Calculated properties

crystal  space group  functional  result
CaP3 (calcium triphosphide)  C2/m  DFT (r2SCAN)  average QTAIM atomic volume of Ca 14.0 Å^3; average QTAIM atomic volume of P 22.5 Å^3
Ba2Cu3ScO6  P4/mmm  hybrid DFT (HSE06)  calculated Eg (direct) 3.23 eV
Sr2YCu3O7  Pmmm  hybrid DFT (HSE06)  calculated energy band gap 0.00 eV
Sm2(CN2)3  C2/m  DFT (r2SCAN)  hole effective mass at 3° from the normal to the ab plane 0.81 m_e; hole mass along the b-axis 4.3 m_e; hole effective mass at 3 degrees from the crystallographic a direction 18 m_e
Tl2CuGeBr5  Cmc21  r2SCAN+rVV10  EFG tensor eigenvalue Vzz for Cu 3.06 ×10²¹ V/m²; Cu quadrupolar asymmetry parameter ηQ 0.01; magnitude of CQ(Cu) 16.3 MHz; highest NQR transition frequency for Cu 8.13 MHz; EFG tensor eigenvalue Vzz for Ge -4.53 ×10²¹ V/m²; Ge quadrupolar asymmetry parameter ηQ 0.18
CaPtNpO6  P-31c  r2SCAN shifted to the HSE06 gap  refractive index extrapolated to infinite wavelength 2.26; high-frequency dielectric constant 5.13; refractive index at 589 nm 2.38; long-wavelength birefringence 0.280; birefringence at 589 nm 0.339; Abbe's number 14
Y5SiTe4  I4/m  r2SCAN+rVV10  free-carrier plasma energy without interband screening 3.84 eV; minimum unscreened plasma energy over polarizations 3.52 eV; ħω of the lowest plasmon 1.49 eV; spectral width of the transmission window above the plasmon 0.00 eV; solar absorptivity of the opaque material 60 %; visible transmittance T_vis at a film thickness of 10 nm 51 %
K4Y3PaS8  R-3m  r2SCAN+rVV10  m(Y) 0.04 μ_B; m(Pa) 1.12 μ_B
PdPt3Si4  Pm  DFT (r2SCAN)  L* (CIELAB colour) 71; CIELAB a* 1; b* -4; CIE 1976 a,b chroma 4
CdSn2O2BrCl  Cm  hybrid DFT (HSE06)  calculated energy band gap 2.84 eV
Pd8Pt2Bi  C2/m  DFT (r2SCAN)  real part of the dielectric function at 633 nm -14; imaginary permittivity ε″ at 633 nm 21
AgRu3O12  R3c  DFT (r2SCAN)  average volume per atom 21.2 Å³/atom